DFT results

With r²SCAN+rVV10, we obtain for Cs2MgSiCl6 in Fm-3m a calculated band gap of 2.77 eV.
Calculations on rhombohedral InNbF6 in No. 148 with G0W0 with spin-orbit coupling yield a calculated band gap of 5.56 eV.